First-principles data

Formula	Symmetry	System	Method	Remark	Result
Nb4VS8	P63/mmc	-	DFT-r2SCAN	without LO-TO splitting	maximum zone-center phonon frequency (no LO-TO splitting) 415 1/cm
hexagonal BaAu5	P6/mmm, no. 191	-	PBEsol + spin-orbit coupling	-	TCR at 300 K 0.34 % per K; electrical resistivity at 77 K 6.5 μΩ cm; 300 K resistivity of a 8 nm line along the most conductive of the three axes 27 μΩ cm; current-weighted carrier mean free path ℓ (300 K) 6.4 nm; Drude relaxation time at 300 K 8.7 fs; κe (Wiedemann–Franz, 300 K) 26 W/mK
rhombohedral RbSmSe2	R-3m, no. 166	-	r²SCAN+rVV10	without LO-TO splitting	maximum zone-center phonon frequency (no LO-TO splitting) 174 1/cm
CaAuAl	Pnma	-	DFT-r2SCAN	-	dω_max/dP 6.7 cm-1/GPa; mode gamma of the highest-energy phonon 1.81; lowest mode Grüneisen parameter γi, excluding modes below 50 cm-1 1.3; K 74 GPa
orthorhombic Mg2CdS3	Fdd2, no. 43	-	DFT-r2SCAN	-	dNN(Mg–S) 2.44 angstrom; dNN(Cd–S) 2.54 angstrom
monoclinic Sr3CaIr2O9	P2_1/c, no. 14	-	DFT-r2SCAN	-	mean on-site interatomic force constant (IFC) for Sr 91 N/m; mean on-site interatomic force constant (IFC) for Ca 191 N/m; mean on-site interatomic force constant (IFC) for Ir 643 N/m; mean on-site interatomic force constant (IFC) for O 179 N/m
cubic Y2Ni2O7	Fd-3m, no. 227	300 K	r²SCAN+U	-	cubic anharmonic force as a percentage of the harmonic force at classical thermal displacements 13; 4ph percentage of the scattering rate of heat-carrying modes 11; 100 × κC/(κP + κC) 5
BaBi2Al4O12	I4/m	at 600 K	DFT-r2SCAN	-	median free path of the heat carriers 25 nm; median speed of heat-carrying phonons 2.9 km/s; κ-weighted median phonon relaxation time 8.9 ps
La3MgBi5	P63/mcm	-	r²SCAN+rVV10	-	mean on-site interatomic force constant (IFC) for La 74 N/m; mean on-site interatomic force constant (IFC) for Mg 45 N/m; mean on-site interatomic force constant (IFC) for Bi 67 N/m
orthorhombic Ag3VSe2S2	Cmm2, no. 35	-	r²SCAN+rVV10	-	average phonon frequency of the Ag atoms 89 1/cm; average phonon frequency of the V atoms 274 1/cm; average phonon frequency of the Se atoms 153 1/cm; average phonon frequency of the S atoms 266 1/cm
orthorhombic CaFeOSe	Pnma, no. 62	-	r²SCAN and HSE06	-	ε(0) 10.1
monoclinic Mg3Te2Se	Cc, no. 9	CB electrons	r²SCAN + spin-orbit coupling	-	absolute Seebeck coefficient S(T = 600 K) at doping level N = 1e+18 cm⁻³ -414 uV/K; absolute Seebeck coefficient S(T = 600 K) at doping level N = 1e+19 cm⁻³ -234 uV/K; absolute Seebeck coefficient S(T = 600 K) at doping level N = 1e+20 cm⁻³ -141 uV/K